DFT results

Formula, Case, Theory, Remark, Segregation energy from a substitutional site in bulk IrAl (negative if bound) (most stable site) [eV]
substitutional Cl on the Al site at the Σ3 (112)[1-10] symmetric tilt grain boundary of CsCl-type IrAl, solute coverage of one atom per 0.88 nm², r2SCAN, not checked against measurements, -1.12